Calculated properties

BaLaRh4 (space group F-43m), (100) surface by DFT (PBE) -> surface energy σ 1.01 J/m2
bcc beryllium, (321) surface plane by r2SCAN meta-GGA -> surface energy σ 1.31 J/m2 [experiment: Be (hcp, P63/mmc): mean surface energy 1 J/m²]
Ba₂PtAg (space group P2₁/m, no. 11), (001) surface plane by r2SCAN meta-GGA -> surface energy σ 0.42 J/m2
Cs₂PdI₂Cl₄ (space group I4/mmm, no. 139), (112) surface plane by r2SCAN+rVV10 -> surface energy σ 0.25 J/m2